crystal, case, theory, remark, participation of the named motion in the band [%]
a-SiO2 with 4.1 surface OH sites per nm², "band of the bend of OH bonded to Si (the 3rd highest in wavenumber of 4 such; one mode per cell) at the reacting site after the step O-H* + O-MoCl4* → (O)2MoCl3* + HCl (earlier: MoCl5 binds at O-H and loses Cl as HCl), 1.5 nm² per periodic cell", r²SCAN+rVV10, "one small patch, and a learned potential made the glass; the product may have lower forms", 65
β-Si3N4(0001) with NH2 and NH coverages of 6.0 and 6.0 nm⁻², "band of the rock of NH2 bonded to Si (one mode per cell) at the reacting site before the step N-HfCl3* + NH3 → N-HfCl2(NH2)* + HCl (earlier: HfCl4 binds at N-H and loses Cl as HCl), 1.5 nm² per periodic cell", r²SCAN+rVV10, "less sure, as it couples to atoms that were held", 63
Si(110) with adsorbed H covering the rest of the surface, "band of the rock of SiH2 bonded to Cl and Si (mixed with the motion of the slab's own bonds; one mode per cell) at the reacting site before the step SiH2Cl* → SiH* + HCl(g) (at two bonded surface atoms (Si-SiH2Cl and Si-H)), 1.3 nm² per periodic cell", r²SCAN+rVV10, -, 67
(-111) facet of monoclinic HfO2 hydroxylated to 2.3 terminal and 2.3 bridging OH sites per nm², "band of the skeletal bend at CH bonded to two C (mixed with the C-C stretch of CH bonded to two C; bend of CH bonded to two C; the highest in wavenumber of 3 such; one mode per cell) at the reacting site after the step OH* + aniline → NHPh* + H2O, 1.3 nm² per periodic cell", r²SCAN+rVV10, the product may have lower forms, 30